Compound & Space group & Theory & Density of states within about 0.2 eV of the Fermi energy [states/eV per atom] \\
\hline
Au$_3$Bi & Pmmn & PBEsol & 0.402 \\
RuZr$_2$NbN$_4$ & Cmmm & r2SCAN & 0.689 \\
NaLiFe$_2$As$_2$ & P4mm & PBE & 0.569 \\
LiAg$_2$Sb & Fm-3m & PBE+D3(BJ) & 0.117 \\